DFT results

r²SCAN gives tetragonal KIr₂SnSb (P4/nmm) an average volume per atom of 25.7 Å3/atom.
r²SCAN predicts that tetragonal Cs₃PaO₄ (P4/mmm) has an average volume per atom of 24.9 Å3/atom.
r²SCAN predicts that orthorhombic Cs₂AuIn (Cmcm) has an average volume per atom of 46.8 Å3/atom.
r²SCAN predicts that monoclinic Rh₄PbBiSb₂ (Pm) has an average volume per atom of 19.7 Å3/atom.